Relaxed structures from a DFT study of interstitial Be at the As core of the 30° Shockley partial in GaAs (F-43m)

They can include metastable forms and reference structures, such as a clean host or a free molecule. Learned potentials proposed many of the starting structures, and made any amorphous part.

The defect in the dipole's cell (As288BeGa288, charge +2), relaxed in r2SCAN:
577
Lattice="21.4436 -19.6645 0.9696 20.3312 19.6645 -0.8532 0 0 16.0337" pbc="T T T"
As 12.495 9.409 -0.36
Ga 28.727 10.132 -0.288
As 17.196 6.132 -0.183
As 24.151 6.122 -0.153
Ga 19.517 6.938 -0.152
Ga 26.46 6.922 -0.207
As 19.486 9.392 -0.164
As 26.413 9.392 -0.211
Ga 14.83 10.217 -0.233
Ga 21.799 10.2 -0.158
As 14.854 12.676 -0.205
As 21.916 2.851 -0.072
Ga 17.268 3.683 -0.118
Ga 24.222 3.665 -0.099
As 21.792 12.658 -0.122
Ga 17.183 13.489 -0.132
Ga 24.092 13.474 -0.149
As 24.107 15.927 -0.071
Ga 22.032 0.398 0.044
As 17.248 15.944 -0.046
Ga 19.572 16.783 -0.018
As 12.964 -0.433 0.14
Ga 15.231 0.421 0.051
Ga 26.863 -2.861 0.236
Ga 13.062 -2.874 0.279
As 29.295 -6.937 0.401
As 31.643 -3.587 0.395
Ga 10.807 -6.358 0.467
Ga 31.623 -6.068 0.495
As 10.726 -3.914 0.482
As 8.392 -6.967 0.596
Be 8.447 -4.621 0.589
Ga 6.026 -2.84 0.738
Ga 33.998 -2.808 0.861
As 6.131 -0.392 0.866
Ga 3.877 0.461 0.971
As 41.22 -0.421 1.101
Ga 38.927 0.414 1.161
As 4.214 2.895 1.204
As 34.161 -0.366 1.28
Ga 6.576 3.695 1.267
As 6.636 6.148 1.368
Ga 34.489 3.742 1.506
As 34.528 6.186 1.536
Ga 8.981 6.935 1.558
Ga 11.329 10.256 1.618
As 11.43 2.818 1.685
As 32.189 2.994 1.675
As 13.691 6.134 1.722
Ga 29.906 6.983 1.669
As 29.9 9.44 1.708
As 9.586 -0.597 1.763
Ga 13.752 3.682 1.8
Ga 27.68 3.668 1.849
As 27.621 6.131 1.791
Ga 16.021 6.948 1.806
As 16.001 9.403 1.785
As 22.953 9.382 1.843
Ga 18.325 10.213 1.839
Ga 25.259 10.182 1.816
As 25.227 12.639 1.837
As 18.435 2.857 1.91
As 25.382 2.852 1.909
Ga 20.749 3.667 1.92
As 20.679 6.12 1.861
Ga 22.99 6.926 1.854
As 18.335 12.669 1.875
Ga 20.649 13.489 1.896
As 23.221 -0.422 2.047
As 30.043 -0.411 1.954
Ga 25.523 0.397 2.008
As 20.699 15.944 1.98
Ga 23.002 16.791 1.965
As 16.28 -0.413 2.113
Ga 11.78 0.416 2.088
Ga 18.584 0.41 2.068
As 18.727 -16.788 2.209
Ga 21.036 -15.953 2.176
As 21.045 -3.686 2.188
Ga 16.415 -2.862 2.209
Ga 23.359 -2.872 2.191
As 21.104 -13.5 2.251
Ga 16.5 -12.673 2.312
Ga 23.423 -12.682 2.261
As 16.506 -10.222 2.336
As 23.45 -10.227 2.288
Ga 18.816 -9.406 2.29
Ga 25.775 -9.414 2.332
As 18.793 -6.954 2.273
As 25.768 -6.958 2.305
Ga 14.176 -6.166 2.348
Ga 21.107 -6.138 2.256
As 14.108 -3.71 2.309
As 28.053 -3.681 2.284
Ga 30.374 -2.824 2.321
Ga 28.094 -6.136 2.378
Ga 32.169 0.652 2.377
As 30.45 -10.257 2.484
Ga 11.894 -9.46 2.467
As 11.877 -7.011 2.518
As 32.793 -6.934 2.535
Ga 9.593 -2.944 2.473
As 7.267 -3.774 2.631
Ga 7.186 -6.25 2.683
Ga 35.134 -6.149 2.757
As 35.189 -3.692 2.844
Ga 7.489 0.435 2.756
Ga 37.542 -2.888 2.939
As 2.823 -0.417 2.98
Ga 0.534 0.428 3.039
As 37.788 -0.436 3.148
Ga 35.504 0.365 3.245
As 7.798 2.838 3.26
As 35.615 2.855 3.461
Ga 10.176 3.597 3.614
As 10.165 6.077 3.595
Ga 33.381 6.98 3.561
As 12.495 9.408 3.649
Ga 31.081 3.843 3.687
As 31.05 6.263 3.679
Ga 12.495 6.936 3.7
Ga 28.725 10.205 3.732
As 14.931 2.859 3.847
As 28.841 2.857 3.841
As 17.191 6.127 3.826
Ga 26.461 6.933 3.802
As 19.487 9.392 3.844
As 26.426 9.389 3.803
Ga 14.827 10.222 3.777
As 14.845 12.684 3.806
As 21.918 2.85 3.933
Ga 17.261 3.674 3.895
Ga 24.221 3.663 3.908
As 24.157 6.119 3.854
Ga 19.513 6.937 3.859
Ga 21.802 10.205 3.853
As 21.807 12.664 3.886
Ga 17.175 13.49 3.883
Ga 24.113 13.479 3.873
As 24.172 15.941 3.923
Ga 22.065 0.4 4.041
Ga 28.914 0.374 3.979
As 17.231 15.945 3.976
Ga 19.553 16.781 4
As 19.768 -0.418 4.062
As 26.628 -0.425 4.056
Ga 15.07 0.419 4.088
As 22.179 -16.778 4.174
Ga 17.575 -15.964 4.232
Ga 24.504 -15.945 4.187
As 17.574 -3.69 4.213
As 24.532 -3.694 4.219
Ga 19.881 -2.868 4.181
As 12.739 -0.426 4.203
As 17.639 -13.505 4.299
As 24.581 -13.494 4.269
Ga 19.948 -12.683 4.264
Ga 26.913 -12.681 4.332
As 19.966 -10.226 4.292
Ga 22.283 -9.41 4.289
As 15.333 -6.965 4.342
As 22.267 -6.957 4.27
Ga 17.639 -6.141 4.277
Ga 24.589 -6.146 4.294
Ga 12.954 -2.868 4.306
Ga 26.85 -2.869 4.253
As 13.055 -10.246 4.443
As 26.951 -10.222 4.35
Ga 15.356 -9.416 4.351
As 29.299 -6.934 4.408
As 31.66 -3.584 4.4
Ga 29.285 -9.405 4.46
Ga 10.678 -6.15 4.499
Ga 31.63 -6.066 4.501
As 10.653 -3.672 4.527
As 8.396 -7.005 4.628
Ga 6.132 -2.869 4.788
As 6.412 -0.424 4.819
Ga 34.039 -2.845 4.855
Ga 4.073 0.428 4.943
Ga 32.254 0.648 4.861
As 41.148 -0.422 5.133
Ga 38.858 0.417 5.205
As 4.246 2.879 5.203
As 34.378 -0.432 5.276
Ga 6.592 3.685 5.264
As 6.647 6.142 5.364
Ga 34.51 3.748 5.485
As 34.535 6.191 5.545
As 32.226 2.976 5.637
Ga 8.987 6.936 5.559
Ga 11.329 10.259 5.625
As 11.39 2.794 5.716
As 13.679 6.118 5.735
Ga 29.9 6.994 5.711
As 29.891 9.435 5.718
Ga 13.731 3.658 5.817
Ga 27.67 3.673 5.828
As 27.616 6.132 5.799
Ga 16.012 6.939 5.814
As 15.998 9.396 5.79
Ga 18.323 10.208 5.845
Ga 25.26 10.186 5.819
As 30.243 -0.353 5.948
As 18.441 2.858 5.916
As 25.375 2.85 5.919
Ga 20.753 3.668 5.927
As 20.681 6.12 5.868
Ga 22.992 6.927 5.858
As 22.955 9.381 5.851
As 25.25 12.639 5.855
As 18.34 12.664 5.879
Ga 20.654 13.487 5.9
Ga 18.602 0.41 6.04
Ga 25.484 0.396 6.047
As 20.718 15.943 5.974
Ga 23.027 16.791 5.96
As 16.307 -0.418 6.059
As 23.193 -0.426 6.074
As 18.712 -16.785 6.222
Ga 21.026 -15.951 6.189
As 21.038 -3.688 6.201
Ga 16.419 -2.867 6.208
Ga 23.352 -2.875 6.202
As 21.099 -13.498 6.261
Ga 16.504 -12.668 6.318
Ga 23.418 -12.673 6.272
As 16.505 -10.218 6.348
As 23.45 -10.219 6.297
Ga 18.814 -9.405 6.301
Ga 25.777 -9.406 6.343
As 18.789 -6.952 6.286
As 25.777 -6.949 6.313
Ga 14.169 -6.16 6.345
Ga 21.103 -6.139 6.268
As 14.124 -3.707 6.284
As 28.076 -3.661 6.288
Ga 30.402 -2.787 6.319
Ga 11.633 0.4 6.275
Ga 11.878 -9.453 6.443
As 11.871 -7.007 6.442
Ga 28.106 -6.122 6.384
As 30.452 -10.256 6.49
As 32.79 -6.932 6.546
Ga 7.213 -6.222 6.648
Ga 9.524 -2.991 6.641
As 7.234 -3.781 6.728
Ga 35.129 -6.146 6.778
As 35.176 -3.688 6.88
As 2.867 -0.411 6.919
Ga 37.525 -2.876 6.961
Ga 0.572 0.427 6.995
Ga 7.353 0.446 6.958
As 37.704 -0.417 7.205
As 9.52 -0.602 7.255
Ga 35.407 0.443 7.336
As 7.758 2.861 7.288
As 35.598 2.901 7.482
Ga 10.15 3.614 7.631
As 10.156 6.089 7.606
Ga 33.371 6.987 7.567
Ga 31.084 3.721 7.675
As 31.069 6.176 7.677
Ga 12.491 6.939 7.709
As 12.495 9.41 7.657
Ga 28.717 10.213 7.73
As 28.813 2.88 7.839
As 17.197 6.134 7.833
Ga 26.454 6.924 7.811
As 26.424 9.38 7.807
Ga 14.83 10.218 7.784
As 14.855 12.677 7.812
Ga 29 0.434 7.912
As 21.914 2.848 7.944
As 14.953 2.857 7.852
Ga 17.267 3.685 7.899
Ga 24.219 3.663 7.918
As 24.149 6.116 7.864
Ga 19.517 6.94 7.865
As 19.486 9.393 7.853
Ga 21.799 10.203 7.859
As 21.799 12.659 7.895
Ga 17.184 13.49 7.885
Ga 24.102 13.476 7.868
As 24.136 15.93 7.945
As 26.7 -0.414 8.032
As 17.256 15.945 7.972
Ga 19.585 16.782 8.001
As 19.726 -0.416 8.08
Ga 15.224 0.422 8.068
Ga 22.03 0.396 8.061
As 22.189 -16.78 8.173
Ga 17.575 -15.959 8.248
Ga 24.515 -15.949 8.183
As 17.564 -3.685 8.225
As 24.54 -3.686 8.224
Ga 19.871 -2.866 8.193
As 12.976 -0.45 8.156
As 17.637 -13.501 8.31
As 24.586 -13.497 8.268
Ga 19.947 -12.681 8.275
Ga 26.92 -12.692 8.334
As 19.969 -10.225 8.3
Ga 22.285 -9.408 8.299
As 22.272 -6.954 8.277
Ga 17.625 -6.138 8.288
Ga 24.594 -6.14 8.301
Ga 12.996 -2.907 8.301
Ga 26.861 -2.862 8.253
As 13.03 -10.224 8.446
As 26.952 -10.23 8.357
Ga 15.34 -9.413 8.359
As 15.316 -6.96 8.35
As 29.295 -6.936 8.418
As 31.643 -3.586 8.411
Ga 29.284 -9.409 8.467
Ga 10.729 -6.305 8.486
Ga 31.623 -6.067 8.512
As 10.766 -3.896 8.493
As 8.394 -7.014 8.613
Ga 6.087 -2.888 8.745
Ga 33.998 -2.807 8.878
As 6.136 -0.421 8.881
Ga 3.896 0.453 8.987
As 41.223 -0.421 9.119
Ga 38.93 0.413 9.179
As 4.217 2.891 9.221
As 34.16 -0.365 9.297
Ga 6.576 3.694 9.283
As 6.636 6.148 9.386
Ga 34.488 3.743 9.523
As 34.526 6.187 9.552
Ga 8.981 6.936 9.573
Ga 11.329 10.257 9.634
As 11.431 2.818 9.699
As 32.188 2.995 9.693
As 13.692 6.136 9.738
Ga 29.906 6.984 9.687
As 29.892 9.428 9.706
As 9.589 -0.61 9.779
Ga 13.75 3.683 9.813
As 27.62 6.127 9.805
Ga 16.021 6.949 9.822
As 16.001 9.404 9.802
Ga 25.262 10.19 9.814
As 25.256 12.645 9.848
As 18.436 2.858 9.926
As 25.382 2.85 9.926
Ga 20.749 3.668 9.936
Ga 27.679 3.668 9.865
As 20.679 6.121 9.878
Ga 22.99 6.928 9.868
As 22.956 9.384 9.858
Ga 18.325 10.214 9.855
As 18.337 12.67 9.892
Ga 20.652 13.489 9.909
As 30.042 -0.411 9.971
Ga 25.521 0.397 10.025
As 20.715 15.944 10
Ga 23.026 16.783 9.978
As 16.283 -0.413 10.127
As 23.22 -0.423 10.064
Ga 11.774 0.411 10.084
Ga 18.584 0.411 10.084
As 18.728 -16.788 10.226
Ga 21.037 -15.954 10.193
As 21.043 -3.686 10.206
Ga 16.419 -2.863 10.23
Ga 23.358 -2.873 10.208
As 21.105 -13.501 10.268
Ga 16.498 -12.671 10.328
Ga 23.424 -12.682 10.278
As 16.504 -10.22 10.35
As 23.45 -10.227 10.305
Ga 18.813 -9.405 10.306
Ga 25.774 -9.413 10.348
As 18.791 -6.953 10.288
As 25.768 -6.958 10.322
Ga 21.105 -6.138 10.272
As 14.123 -3.703 10.316
As 28.052 -3.681 10.301
Ga 30.373 -2.824 10.337
Ga 14.164 -6.157 10.365
Ga 28.094 -6.136 10.394
Ga 9.561 -2.993 10.41
Ga 32.168 0.653 10.394
As 30.45 -10.256 10.5
Ga 11.877 -9.45 10.481
As 11.868 -7.003 10.505
As 32.794 -6.933 10.552
Ga 7.22 -6.21 10.619
As 7.263 -3.764 10.684
Ga 35.134 -6.148 10.774
Ga 7.502 0.425 10.757
As 35.191 -3.691 10.859
Ga 37.545 -2.888 10.954
As 2.83 -0.421 10.995
Ga 0.541 0.426 11.056
As 37.788 -0.436 11.164
Ga 35.504 0.365 11.262
As 7.795 2.831 11.276
As 35.615 2.855 11.477
Ga 10.169 3.596 11.621
As 10.164 6.076 11.611
Ga 33.381 6.98 11.577
Ga 31.081 3.842 11.708
As 31.049 6.262 11.697
Ga 12.495 6.936 11.716
As 12.495 9.408 11.666
Ga 28.725 10.204 11.722
As 17.191 6.127 11.843
Ga 26.461 6.932 11.813
As 26.426 9.389 11.807
Ga 14.827 10.222 11.793
As 14.846 12.684 11.823
As 14.931 2.859 11.861
As 21.918 2.85 11.95
As 28.84 2.857 11.858
Ga 17.261 3.675 11.911
Ga 24.221 3.662 11.924
As 24.157 6.118 11.869
Ga 19.514 6.937 11.874
As 19.488 9.392 11.861
Ga 21.802 10.205 11.864
As 21.808 12.664 11.901
Ga 17.175 13.49 11.898
Ga 24.116 13.479 11.86
Ga 28.913 0.373 11.996
As 17.232 15.945 11.992
As 24.182 15.939 11.963
Ga 19.555 16.78 12.012
As 19.769 -0.418 12.079
As 26.627 -0.425 12.073
Ga 15.071 0.42 12.099
Ga 22.066 0.4 12.058
As 22.181 -16.78 12.191
Ga 17.575 -15.964 12.248
Ga 24.507 -15.947 12.201
As 17.578 -3.69 12.232
As 24.532 -3.694 12.236
Ga 19.884 -2.868 12.202
As 12.74 -0.427 12.205
As 17.639 -13.505 12.315
As 24.582 -13.495 12.286
Ga 19.948 -12.683 12.28
Ga 26.913 -12.681 12.348
As 19.966 -10.226 12.307
Ga 22.283 -9.41 12.305
As 22.267 -6.957 12.286
Ga 17.64 -6.141 12.294
Ga 24.589 -6.146 12.311
Ga 12.957 -2.868 12.301
Ga 26.85 -2.87 12.27
As 13.054 -10.246 12.449
As 26.951 -10.222 12.367
Ga 15.356 -9.416 12.366
As 15.334 -6.966 12.351
As 29.299 -6.934 12.425
As 31.66 -3.584 12.416
Ga 29.285 -9.405 12.477
Ga 10.68 -6.15 12.489
Ga 31.629 -6.066 12.517
As 10.653 -3.672 12.492
As 8.395 -7.005 12.596
Ga 6.141 -2.871 12.686
As 6.421 -0.43 12.839
Ga 34.039 -2.846 12.871
Ga 32.254 0.647 12.878
Ga 4.079 0.424 12.958
As 41.148 -0.422 13.147
Ga 38.858 0.417 13.221
As 4.247 2.876 13.219
As 34.378 -0.432 13.292
Ga 6.592 3.686 13.274
As 6.646 6.142 13.381
Ga 34.51 3.747 13.502
As 34.536 6.19 13.56
Ga 8.986 6.935 13.574
Ga 11.329 10.258 13.642
As 11.387 2.797 13.729
As 32.227 2.974 13.655
Ga 29.9 6.991 13.729
As 29.897 9.445 13.716
Ga 13.731 3.657 13.831
Ga 27.671 3.672 13.845
As 13.679 6.117 13.751
As 27.615 6.134 13.813
Ga 16.012 6.938 13.83
As 15.997 9.396 13.807
Ga 25.259 10.178 13.817
As 18.441 2.857 13.932
As 25.375 2.851 13.935
Ga 20.754 3.668 13.943
As 20.681 6.12 13.885
Ga 22.993 6.925 13.872
As 22.953 9.381 13.866
Ga 18.323 10.207 13.861
As 25.225 12.634 13.866
As 18.339 12.664 13.896
Ga 20.653 13.488 13.911
As 30.243 -0.354 13.965
As 20.71 15.944 13.992
Ga 23.013 16.796 13.97
As 16.306 -0.418 14.074
As 23.194 -0.425 14.091
Ga 18.603 0.41 14.057
Ga 25.485 0.396 14.064
As 18.713 -16.785 14.238
Ga 21.026 -15.952 14.204
As 21.042 -3.688 14.22
Ga 16.423 -2.866 14.226
Ga 23.355 -2.875 14.22
As 21.099 -13.498 14.277
Ga 16.506 -12.67 14.334
Ga 23.418 -12.673 14.287
As 23.45 -10.22 14.313
Ga 18.817 -9.406 14.318
As 18.791 -6.953 14.302
As 25.777 -6.949 14.33
Ga 21.105 -6.14 14.285
As 14.117 -3.715 14.288
As 28.076 -3.661 14.305
Ga 30.402 -2.787 14.336
Ga 11.641 0.405 14.268
As 16.508 -10.219 14.362
Ga 25.777 -9.406 14.359
As 11.881 -7.015 14.428
Ga 14.184 -6.169 14.361
Ga 28.106 -6.122 14.401
As 30.451 -10.257 14.507
Ga 11.894 -9.463 14.457
As 32.79 -6.932 14.563
Ga 7.184 -6.266 14.584
Ga 9.558 -2.947 14.578
Ga 35.129 -6.146 14.794
As 7.236 -3.78 14.771
As 35.174 -3.688 14.896
As 2.864 -0.409 14.933
Ga 37.522 -2.876 14.975
Ga 0.568 0.429 15.01
Ga 7.346 0.452 14.966
As 37.704 -0.417 15.22
As 9.52 -0.591 15.272
As 7.758 2.863 15.303
Ga 35.407 0.442 15.352
As 35.599 2.9 15.498
Ga 10.152 3.614 15.649
As 10.155 6.088 15.623
Ga 33.376 6.981 15.584
Ga 31.085 3.719 15.692
As 31.071 6.178 15.694
Ga 12.491 6.938 15.726
Ga 29 0.434 15.929
As 14.95 2.855 15.869
As 28.813 2.881 15.856
As 26.7 -0.413 16.049
As 19.728 -0.415 16.097
As 22.188 -16.78 16.189
Ga 24.514 -15.949 16.197
As 17.564 -3.686 16.242
As 24.542 -3.686 16.242
Ga 19.874 -2.865 16.21
Ga 17.576 -15.959 16.264
As 17.638 -13.502 16.327
As 24.585 -13.497 16.284
Ga 19.948 -12.681 16.291
Ga 26.919 -12.691 16.349
As 19.97 -10.226 16.317
Ga 22.287 -9.408 16.315
As 22.274 -6.954 16.294
Ga 17.632 -6.139 16.305
Ga 24.595 -6.14 16.318
As 26.952 -10.23 16.373
Ga 15.349 -9.419 16.376
As 15.322 -6.964 16.367
As 13.037 -10.228 16.463
Ga 29.284 -9.409 16.484
